Calculated properties

At the rev-vdW-DF2 level, cobalt cluster containing 6 atoms on alpha-cristobalite SiO2(101), single silanol density 4.9 per nm² (lowest form found, unreacted with the surface) (remark: the same calculation in r2SCAN+rVV10 missed its lab check; may include a change of the surface itself; a much lower form may have been missed; rests on an intact structure that is metastable against reacting with the surface; a cluster changed between flat and heaped in this method; the flat form may be barely stable, or a saddle; the flat form isn't level) shows an energy released per atom when isolated adatoms aggregate into the cluster (positive if exothermic) of 2.35 eV, a dissociation energy for loss of one atom as an isolated adatom of 3.88 eV, an E_f/atom, referenced to the bulk metal of 2.17 eV, an E_bind per atom, free-atom reference (positive = stable) of 3.00 eV, an energy required to break up into separate 4- and 2-atom clusters on the surface of 4.01 eV and an energy required to break up into separate 3- and 3-atom clusters on the surface of 4.59 eV.
According to rev-vdW-DF2, a 4-atom Ni cluster on monolayer MoTe2 (lowest form found, unreacted with the surface) (remark: the same calculation in r2SCAN+rVV10 missed its lab check; an atom lies within the surface; includes the cost of raising sunken adatoms to the surface; rests on an intact structure that is metastable against reacting with the surface; the flat form isn't level) has an energy released per atom when isolated adatoms aggregate into the cluster (positive if exothermic) of -0.17 eV.
At the RPBE level, a supported 4-atom In cluster on adsorbate-free C54-TiSi2(001) (lowest form found, unreacted with the surface) (remark: the same calculation in r2SCAN+rVV10 missed its lab check; rests on an intact structure that is metastable against reacting with the surface; the thin slab distorts; the surface is metastable, as it has a lower form) shows an energy released per atom when isolated adatoms aggregate into the cluster (positive if exothermic) of 0.16 eV, a dissociation energy for loss of one atom as an isolated adatom of 0.30 eV and an energy required to break up into separate 2- and 2-atom clusters on the surface of -0.09 eV.
At the r²SCAN+rVV10 level, a 2-atom Nb cluster on the bare InP(110) surface (lowest form found, including any reaction with the surface) (remark: this method missed its lab check; may include a change of the surface itself; an atom lies within the surface; the lowest form lies wholly beneath the top layer; it reacts with the surface, and a lower structure may well be missing) shows an energy released per atom when isolated adatoms aggregate into the cluster (positive if exothermic) of 0.23 eV.